[ωB97X-D3(BJ)] TS of the protolysis Al(CH₃)(NH₂)Cl(g) + NH₃(g) → Al(NH₂)₂Cl(g) + CH₄(g), on the singlet potential energy surface: imaginary-mode wavenumber (magnitude) = 1502 cm-1, aluminum–hydrogen interatomic distance for the additional bond joining the reactants = 1.80 Å, MBO of the extra Al–H bond between the two reactants = 0.18, sum of Hirshfeld charges on the atoms of the first reactant = -0.05 e